{"compound": "Mo(acac)3 adsorbed on Mo(110) precovered with 3.4 C2H5 per nm²", "system": "1.75 nm² cell, acac: acetylacetonate", "method": "rev-vdW-DF2", "longest C-O bond length in the adsorbate [Å]": 1.41, "C–H bond length in the adsorbate [Å]": 1.16}
{"compound": "ruthenium acetylacetonate Ru(acac)3 on ruthenium (10-15) precovered with aluminum at 5.9 atoms/nm²", "system": "1.69 nm² cell, acac: acetylacetonate", "method": "rev-vdW-DF2", "longest C-O bond length in the adsorbate [Å]": 1.46, "longest C-H bond length in the adsorbate [Å]": 1.16}